Computed values

When the Cu-Pd-In compound CuPd2In3 (P4/mmm) is calculated with PBEsol, the formation energy is -0.33 eV atom⁻¹.
When MgNa2SiSe4 (I-42m) is calculated with PET-OMAD-S (machine-learned potential), the formation energy is -0.86 eV atom⁻¹.
We ran optB88-vdW on Cd2GeSiN4 (I-4) and found that its formation energy is -0.50 eV atom⁻¹.
We ran PBEsol on indium copper oxide (InCu3O2) (P2) and found that its formation energy is -0.40 eV atom⁻¹.
We ran AM05 on PtSnS2Se (C2/m) (remark: doubtful: it includes the strain energy of another functional's geometry) and found that its formation energy is -0.28 eV atom⁻¹.
We ran PET-OMat-S (machine-learned potential) on the Y-Al-Sn compound YAlSn (P-6m2) and found that its formation energy is -0.45 eV atom⁻¹.
When Mg2Cd2SeS3 (P1) is calculated with optPBE-vdW, the formation energy is -1.05 eV atom⁻¹.
We ran N12 on In2Ti2O7 (C2/m) (remark: doubtful: it includes the strain energy of another functional's geometry) and found that its formation energy is -2.34 eV atom⁻¹.
When In4Al2As3P3 (P3m1) is calculated with r2SCAN, the formation energy is -0.45 eV atom⁻¹.
When strontium calcium fluoride (SrCaF4) (I41/amd) is calculated with r2SCAN+rVV10+SOC, the formation energy is -4.27 eV atom⁻¹.
When the Ba-Mg-Cu-Bi compound Ba3Mg2Cu2Bi4 (P-3m1) is calculated with PET-MAD-S 1.6 (machine-learned potential), the formation energy is -0.75 eV atom⁻¹.
We ran PBEsol on the Ta-Nb-Os-Rh compound Ta2NbOs3Rh6 (C2/m) and found that its formation energy is -0.41 eV atom⁻¹.
When the Mo-W compound Mo3W5 (Pmm2) is calculated with HSE06, the formation energy is 0.12 eV atom⁻¹.
We ran r2SCAN+D3(BJ)-ATM on Bi2Sn2O7 (bismuth stannate) (C2/m) and found that its formation energy is -1.46 eV atom⁻¹.
We ran LDA on GeAlSbSe (P3m1) and found that its formation energy is -0.27 eV atom⁻¹.
When cesium aluminum hydride (Cs2AlH5) (P4/mmm) is calculated with SCAN, the formation energy is -0.33 eV atom⁻¹.